Calculated properties

low-density amorphous InGaZnO4 (4.75 g/cm³), Ga atom (bonded to 4 O at 1.82 to 1.86 Å), defect-free quenched configuration #2
functional: LAK on r²SCAN geometries
remark: such values missed their lab check; a learned potential made the glass
⁷¹Ga QCC (C_Q): -16.4 MHz

F/Si(100)-(2×1) (1 ML, one F per dimer atom), O atom (bonded to 2 Si of the surface) of reacted N2O (split into N2 (with no bond to the surface) and O (on Si)), adsorbate coverage of 0.85 per nm²
functional: PBEsol ΔSCF on r²SCAN+rVV10 geometries
remark: not checked against measurements; other products may be lower
ΔEB(O 1s) relative to N-bonded O in N2O gas: -3.99 eV

monoclinic HfO2, defect pair of an interstitial H atom and W replacing Hf, ground-state structure at each charge state q
functional: DD-r²SCAN
remark: the supercell may bias an open shell's anisotropy; not checked against measurements
lowest principal value of the defect elastic dipole, q = -1, Fermi energy at the valence-band maximum (expansion positive): 0.9 eV
elastic dipole tensor, middle principal component, q = -1, EF at VBM, positive if the defect expands the lattice: 2.9 eV
maximum principal elastic dipole, charge -1, EF − E_VBM = 0 (positive for expansion): 9.1 eV

amorphous SiO2 surface bearing 4.1 OH per square nanometer, etch step (*O)2SiF2 + HCOOH(g) → (*O)SiF2(OCHO) + *OH (HCOOH breaking the Si-O back bond; once the site has reacted with 1 HF), central Si with r(Si–F) = 1.57, 1.58 Å and r(Si–O) = 1.60, 1.61 Å before reaction, scissile bond 1.61 Å, A_cell = 1.45 nm²
functional: transition-state theory on r²SCAN+rVV10
remark: this method missed its lab check on barriers; one patch of a glass that a learned potential made; one site of one small amorphous model; the surface is metastable, as it has a lower form
log10 reaction rate (s⁻¹ per free site, from gas, 1 Torr, 25 °C): -2.4
log10 reaction rate (s⁻¹ per free site, from gas, 1 Torr, 250 °C): -1.0
log10 reaction rate (s⁻¹ per free site, from gas, 1 Torr, 600 °C): -0.1
log10(k/s⁻¹) for barrier crossing from the adsorbed state at 25 °C: -1.9
log10(k/s⁻¹) for barrier crossing from the adsorbed state at 250 °C: 4.1
log10(k/s⁻¹) for barrier crossing from the adsorbed state at 600 °C: 7.3

bare Mo(110) surface, surface Mo atom (bonded to 10 Mo, and to Cl of the adsorbate; level with the adsorbate-free surface's top heavy atom; one of 5 alike) beside the adsorbed product of the step MoO2Cl* → MoO2* + Cl* (earlier: MoO2Cl2 dissociates at its bond to Cl), adsorbate coverage of 0.89 per nm²
functional: r²SCAN ΔSCF on r²SCAN+rVV10 geometries
remark: its lab check passed, but had no case like this; the product may have lower forms
Mo 3d5/2 core-electron binding energy (CEBE) from EF on a scale anchored to one measured line: 227.73 eV
Mo 3d5/2 chemical shift referenced to the substrate's own Mo 3d5/2 line: -0.16 eV
initial-state contribution to the Mo 3d5/2 core-level shift relative to the substrate peak: 0.00 eV
relaxation contribution to the Mo 3d5/2 chemical shift with respect to the substrate peak: -0.16 eV

amorphous Si3N4 surface with 4.3 NH2 nm⁻² and 4.3 NH nm⁻², reaction NH2* + Hthd → thd* + NH3 (Hthd = 2,2,6,6-tetramethyl-3,5-heptanedione (enol)), lateral cell area 2.33 nm², under 10 Pa of gas
functional: transition-state theory on HSE06-D3(BJ)//r²SCAN+rVV10
remark: r2SCAN+rVV10 missed its lab check on sticking probabilities; a higher saddle may lie on the way; an upper limit; its edge-sharing tetrahedra may be unusually reactive; one patch of a glass that a learned potential made; the slab has a lower form
log10 of the site-normalized net reaction rate in s⁻¹ at 150 °C, with competing channels neglected: -5.0
log10 of the site-normalized net reaction rate in s⁻¹ at 250 °C, with competing channels neglected: -4.5
log10 of the site-normalized net reaction rate in s⁻¹ at 350 °C, with competing channels neglected: -4.1
log10 of the site-normalized net reaction rate in s⁻¹ at 450 °C, with competing channels neglected: -3.8

the reaction Ru(PF3)2* → Ru(PF3)* + PF3* on Ru(0001)
functional: harmonic transition-state theory on r²SCAN+rVV10//rev-vdW-DF2
remark: the same calculation in rev-vdW-DF2 missed its lab check on barriers; an earlier saddle may be higher
log10 k_fwd (s⁻¹) at 200 °C: 7.4
log10 k_fwd (s⁻¹) at 300 °C: 8.3
log10 k_fwd (s⁻¹) at 400 °C: 8.9

Sc7Cl10 [#12]
functional: r²SCAN+rVV10//rev-vdW-DF2
remark: not checked against measurements; has imaginary modes; open d shells are described poorly without a U; counts from a magnetic state of an element, which rev-vdW-DF2 finds nonmagnetic
formation energy from the elements: -2.04 eV per atom

bare α-Al2O3(0001), surface Al atom (bonded to 5 O; 1.5 Å below the adsorbate-free surface's top heavy atom; one of 2 alike) beside the adsorbed product of the step HfCl3* → HfCl2* + Cl* (earlier: HfCl4 dissociates at its bond to Cl), coverage 0.73 per nm²
functional: r²SCAN on r²SCAN+rVV10 geometries
remark: the product may have lower forms
Q_Bader of Al (ground state): 2.49 e
Bader charge on Al in the core-hole state, including the charge of the hole: 2.94 e
range of initial-state Al 2p3/2 core-level shifts among like atoms (max − min): 0.25 eV